Computed values

When C replacing O paired with a vacant O site in c-In2O3 (charge +1, spin 1/2, about C1 symmetry, nucleus: O with 4 In at 2.16 to 2.21 Å, 2.93 Å from the atom with the most spin) is calculated with DD-PBE0 on HSE06 geometries (remark: this charge is never the stable one), the Fermi contact hyperfine coupling a_iso of ¹⁷O is -24.4 MHz, the anisotropic ¹⁷O hyperfine coupling constant b (A∥ = a + 2b) is -7.20 MHz, the ¹⁷O quadrupolar coupling constant C_Q is 1.10 MHz and the spin density integrated over the atom's Voronoi cell is 0.045 electrons. When an oxygen vacancy in an Pt(111)/m-HfO2(010)/Pt(111) electrode stack (2.1 Å from the terminating plane of the electrode at interface 1, local bonding 2 Hf + 1 Pt, density per area 9.4×10¹³ cm⁻²) is calculated with DFT-PBEsol (remark: one site in one model), the number of electrons donated to the metal gate by the defect, Bader partitioning is 0.83. We ran DFT (r2SCAN) on an interstitial O2 molecule in a-InGaO with In:Ga = 2:1 (at a site beside a void where it rests at charge 0 as a triplet O2 molecule, with O bonded to In at 2.60 Å, and O bonded to In at 2.54 Å, Fermi level at the conduction band minimum, against O2 gas) (remark: a learned potential made the glass; not checked against measurements, and a related check on crystals missed; without dispersion; one site in one model; includes a lasting rearrangement of the glass) and found that its charged-state formation energy (q = 0) is 0.48 eV, its charged-state formation energy (q = -1) is -0.01 eV and its charged-state formation energy (q = -2) is -1.04 eV. When a Si3≡Si• dangling bond near the HfSiO4/Si(001) interface (0.6 Å inside the Si from interface 2, where its bottom (001) surface meets HfSiO4) is calculated with hybrid DFT (HSE06) (remark: one site in one model; shallow levels aren't counted), the energetically favored charge state with E_F at the VBM of silicon is 1 e and the stable charge state at the Si CBM is -1 e. We ran rev-vdW-DF2 on r2SCAN+rVV10 geometries on the reaction Si-O + H2S → Si-SH + H-O of one molecule with one Si-O bond in organosilicate glass (SiCOH) with CH3/Si = 2/3 (Si27C18O45H54 model) (arithmetic mean across 3 typical bonds) (remark: the same calculation in r2SCAN+rVV10 missed its lab check on reaction energies; the glass is a bond-switching model) and found that its energy change on reaction, starting from the free gas and the gas-free glass (negative when favoured) is 0.79 eV. When the reaction HCl* → Cl* + H* on Si-terminated ZrSi2(021) (axes c < a < b) is calculated with harmonic transition-state theory on r2SCAN+rVV10//rev-vdW-DF2 (remark: the same calculation in rev-vdW-DF2 missed its lab check on barriers; the saddle is mainly another motion than the bond's breaking), the log10(k_rev/s⁻¹) at 300 °C, per site at unit coverages is -5.3 and the base-10 logarithm of the reactive sticking coefficient at 300 °C is -0.2. We ran HSE06 ΔSCF on r2SCAN+rVV10 geometries on a Zr atom (bonded to 3 N and 5 C, and to O of the surface) of intact adsorbed ZrCp(NMe2)3 on amorphous HfO2 with 6.7 OH per nm² (coverage 0.84 per nm²) (remark: not checked against measurements; one small patch, and a learned potential made the glass; a bond of the surface opens; less sure for a transition metal in a compound) and found that its core-level Zr 3d5/2 binding-energy shift (relative to Zr bonded to 3 N and 5 C in gaseous ZrCp(NMe2)3) is -0.10 eV. We ran DD-PBE0 on HSE06 geometries on C replacing O in rutile O2Sn (charge -1, spin 1/2, about C2v symmetry, nucleus: O with 3 Sn at 2.04 to 2.11 Å, 3.0 Å from the atom with the most spin, mean of 4 alike) and found that its Fermi contact hyperfine coupling a_iso of ¹⁷O is -1.45 MHz, its anisotropic ¹⁷O hyperfine coupling constant b (A∥ = a + 2b) is -1.48 MHz, its ¹⁷O quadrupolar coupling constant C_Q is 6.47 MHz and its spin density integrated over the atom's Voronoi cell is 0.007 electrons. We ran DFT (r2SCAN) on substitutional H on an O site (H_O) in low-density amorphous InGaZnO4 (5.24 g/cm³) (defect charge +1, H bridging Zn and In at 1.74 and 1.86 Å respectively, H to nearest O 2.71 Å) (remark: a learned potential made the glass; this method's wavenumbers just missed their lab check) and found that its maximum harmonic vibrational wavenumber of H is 1426 cm-1 and its net atomic charge of H from Bader analysis is -0.41 e. When near-interfacial V_O defect containing 2 added H atoms, m-HfO2(001) on a-SiO2 (interface 2, 0.5 Å deep in the monoclinic HfO2) is calculated with DFT (r2SCAN) (remark: one site in one model; includes a wider rearrangement of the stack; the passivant doesn't stay bonded at the defect; a nearby site is lower; a lower state of another sort isn't counted; not checked against measurements), the binding energy (positive if bound) relative to 2 free H atoms (Fermi level at the VBM of monoclinic HfO2) is 8.76 eV. When an O atom (bonded to 2 In and 1 Zn; to 2 In, 1 Ga and 1 Zn without the defect; 3.64 Å from the defect) at interstitial H (charge +1; as a hydroxyl; nearest metals In at 2.5 Å, In at 2.7 Å, Zn at 2.8 Å, In at 2.9 Å and In at 3.0 Å) in amorphous In-Ga-Zn-O (In:Ga:Zn = 5:1:3) is calculated with DFT (r2SCAN) (remark: not checked against measurements; a learned potential made the glass; without the cell's charged background, about 0.2 eV higher per unit of positive charge; with the core hole its sign may differ), the initial-state chemical shift of the O 1s binding energy from its mean in the defect-free film is -0.13 eV and the ΔE_B(O 1s, initial state) with respect to the same site in the defect-free cell is -0.11 eV. We ran HSE06 on r2SCAN geometries on an O atom (bonded to 1 In, 1 Ga and 1 Zn at 1.85 to 2.12 Å) in amorphous In-Ga-Zn-O (In:Ga:Zn = 1:3:6) (defect-free, melt-quenched sample 3) (remark: such values missed their lab check; a learned potential made the glass) and found that its ¹⁷O C_Q is 5.91 MHz. When an isolated Mo adatom on W(110) whose top layer contains Zn at a fraction of 1/4 is calculated with transition-state theory on RPBE with r2SCAN+rVV10's prefactor (remark: not checked against measurements; the added element's arrangement is assumed), the rate constant k_hop(25 °C) per path, easiest direction is 1.1e-16 s⁻¹, the rate constant k_hop(100 °C) per path, easiest direction is 5.9e-11 s⁻¹, the rate constant k_hop(250 °C) per path, easiest direction is 0.00020 s⁻¹ and the rate constant k_hop(400 °C) per path, easiest direction is 0.85 s⁻¹. When a Zn atom (bonded to 4 O; 3.30 Å from the defect) at an O vacancy holding two H (charge 0; as two H on metals; the missing O was bonded to 2 In and 1 Ga; nearest metals Ga at 1.8 Å, In at 2.1 Å, In at 2.4 Å, Ga at 3.4 Å and Zn at 3.5 Å) in amorphous In-Ga-Zn oxide (In:Ga:Zn = 3:1:2) is calculated with DFT (r2SCAN) (remark: such values missed their lab check; a learned potential made the glass), the ⁶⁷Zn quadrupolar coupling constant C_Q is 12.9 MHz and the quadrupolar asymmetry parameter η_Q is 0.76. We ran r2SCAN+rVV10 on the reaction Si-Si + HF → Si-F + H-Si of one molecule with one Si-Si bond in hydrogenated amorphous SiC with 42 atomic percent hydrogen (simulated as Si40C44H60) (for cleavage of one typical 2.21 Å bond between the Si under attack (bound to 1 H, 2 C, 1 Si) and the departing Si (bound to 3 C, 1 Si, at 88°, 100° and 115° to that bond)) (remark: not checked against measurements; the glass is a bond-switching model) and found that its pre-reactive complex energy relative to the separated reactants (free molecule and empty glass) is -0.43 eV. When Al replacing Ti paired with a vacant O site in rutile O2Ti [P4_2/mnm, no. 136] (charge 0, spin 1/2, about C1 symmetry, nucleus: Ti with 6 O at 1.99 to 2.08 Å, with the most spin) is calculated with r2SCAN on HSE06 geometries, the spin density integrated over the atom's Voronoi cell is 0.514 electrons.